Computed values

At the DFT (PBEsol) level, the (001) surface of tetragonal WSi2 [I4/mmm] (3.9 Å film) shows an electronic density of states near the Fermi level (within about 0.2 eV) of 1.126 states/eV per atom.

At the BLYP level, fcc nickel monohydride (remark: doubtful) shows an electronic density of states near the Fermi level (within about 0.2 eV) of 0.447 states/eV per atom.

At the RPBE level, the (11-20) face of intermetallic LiPt [No. 187] (8.3 Å film) shows an electronic density of states near the Fermi level (within about 0.2 eV) of 0.532 states/eV per atom.

According to DFT (PBE), the zirconium platinum silicide ZrPtSi2 [No. 31] has an electronic density of states near the Fermi level (within about 0.2 eV) of 0.285 states/eV per atom.

According to DFT (PBEsol), the (100) face of intermetallic Ag2CuAl [No. 119] (7.7 Å film) has an electronic density of states near the Fermi level (within about 0.2 eV) of 0.411 states/eV per atom.

According to DFT-LDA, NaCl-type lanthanum monosulphide has an electronic density of states near the Fermi level (within about 0.2 eV) of 0.549 states/eV per atom and an average electron speed at the Fermi level of 7.186 10⁵ m/s.

At the DFT (PBE) level, the (10-11) surface of CaAl2Ge2 [P-3m1] (9.7 Å film) (remark: doubtful) shows an electronic density of states near the Fermi level (within about 0.2 eV) of 0.070 states/eV per atom.

At the PBEsol+SOC level, the (001) face of Re2SiGe [No. 4] (9.7 Å film) shows an electronic density of states near the Fermi level (within about 0.2 eV) of 0.690 states/eV per atom.

At the DFT (PBEsol) level, the (100) face of Hf4CN [No. 65] (3.8 Å film) shows an electronic density of states near the Fermi level (within about 0.2 eV) of 0.920 states/eV per atom.

At the r2SCAN meta-GGA level, a thin film exposing the (11-20) face of titanium tantalum carbide TiTaC (about 9 Å thick, with Al for the outermost Ta) shows an electronic density of states near the Fermi level (within about 0.2 eV) of 0.478 states/eV per atom.

According to DFT (PBE), a (11-20) film of AuPdSn2 (about 8 Å thick, with Pb for the outermost Sn) has an electronic density of states near the Fermi level (within about 0.2 eV) of 0.660 states/eV per atom.

At the r2SCAN meta-GGA level, the (110) face of Au (gold) [No. 229] (11.5 Å film) shows an electronic density of states near the Fermi level (within about 0.2 eV) of 0.288 states/eV per atom.

According to DFT (PBE), the (001) face of molybdenum cobalt sulfide Mo2CoS4 [No. 12] (10.8 Å film) has an electronic density of states near the Fermi level (within about 0.2 eV) of 0.763 states/eV per atom.

At the r2SCAN meta-GGA level, a (001) film of PdSi (about 12 Å thick, with Al for the outermost Si) shows an electronic density of states near the Fermi level (within about 0.2 eV) of 0.254 states/eV per atom.

According to DFT-LDA, the (010) face of intermetallic Ir5CoAl6 [No. 65] (19.1 Å film) has an electronic density of states near the Fermi level (within about 0.2 eV) of 0.297 states/eV per atom and a max. atomic spin moment m_s of 0.000 μB.

At the DFT (PBE) level, the (100) face of cobalt hafnium silicide Co2HfSi2 [No. 139] (5.5 Å film) shows an electronic density of states near the Fermi level (within about 0.2 eV) of 0.997 states/eV per atom.

According to DFT (PBEsol), the (11-20) surface of HfZrC2 [P-6m2] (8.3 Å film) has an electronic density of states near the Fermi level (within about 0.2 eV) of 0.380 states/eV per atom.

At the PBE+D3(BJ) level, the (100) surface of Li2Sn5 [P4/mbm] (10.2 Å film) shows an electronic density of states near the Fermi level (within about 0.2 eV) of 0.471 states/eV per atom.

According to DFT (PBEsol), the (100) face of intermetallic MgZr2TiBi2 [No. 71] (4.2 Å film) has an electronic density of states near the Fermi level (within about 0.2 eV) of 1.192 states/eV per atom.

According to DFT (PBEsol), the (101) face of CuO (copper monoxide) [No. 131] (7.7 Å film) has an electronic density of states near the Fermi level (within about 0.2 eV) of 0.717 states/eV per atom.

According to DFT (PBE), a freestanding sheet of Pt2STe [No. 160] (1 layer) has an electronic density of states near the Fermi level (within about 0.2 eV) of 0.545 states/eV per atom.

According to revPBE, the (001) face of intermetallic NiAl4 [No. 87] (7.7 Å film) (remark: doubtful) has an electronic density of states near the Fermi level (within about 0.2 eV) of 0.281 states/eV per atom.

According to DFT (PBEsol), FeSi-type chromium monosilicide has an electronic density of states near the Fermi level (within about 0.2 eV) of 1.046 states/eV per atom.

At the DFT (PBE) level, the (11-20) face of MnSb (manganese monoantimonide) [No. 194] (6.0 Å film) shows an electronic density of states near the Fermi level (within about 0.2 eV) of 0.644 states/eV per atom, a DOS spin polarization near E_F of 17.61 % and a max. atomic spin moment m_s of 3.660 μB.

At the r2SCAN meta-GGA level, a thin film exposing the (001) face of Te (tellurium) (about 10 Å thick, with S for the outermost Te) (remark: doubtful) shows an electronic density of states near the Fermi level (within about 0.2 eV) of 0.995 states/eV per atom.

At the r2SCAN meta-GGA level, the (11-20) face of V2ZrCN2 [No. 156] (9.1 Å film) shows an electronic density of states near the Fermi level (within about 0.2 eV) of 0.495 states/eV per atom.

At the PBE+SOC level, a thin film exposing the (100) face of NiGe (nickel monogermanide) (about 8 Å thick, with Al for the outermost Ge) (remark: doubtful) shows an electronic density of states near the Fermi level (within about 0.2 eV) of 0.542 states/eV per atom.

According to DFT-LDA, a (100) film of AlCu (about 11 Å thick, with In for the outermost Al) has an electronic density of states near the Fermi level (within about 0.2 eV) of 0.317 states/eV per atom.

At the DFT (PBE) level, the (11-20) face of copper zinc selenide CuZnSe2 [No. 160] (5.8 Å film) shows an electronic density of states near the Fermi level (within about 0.2 eV) of 0.888 states/eV per atom.

According to DFT-LDA, the (10-10) face of breithauptite (nickel monoantimonide) (10.3 Å film) has an electronic density of states near the Fermi level (within about 0.2 eV) of 0.637 states/eV per atom.

At the DFT (PBEsol) level, HfZr2CN2 [P-3m1] shows an electronic density of states near the Fermi level (within about 0.2 eV) of 0.283 states/eV per atom, a VRH shear modulus G of 175.4 GPa, an E_VRH of 428.9 GPa, a c11 of 485.6 GPa, a c12 of 133.7 GPa and a c13 of 159.2 GPa.

At the optB88-vdW level, the (110) face of intermetallic NbMo [No. 141] (6.7 Å film) (remark: doubtful: the k-mesh, or the interpolation on it, may be too coarse) shows an electronic density of states near the Fermi level (within about 0.2 eV) of 1.167 states/eV per atom.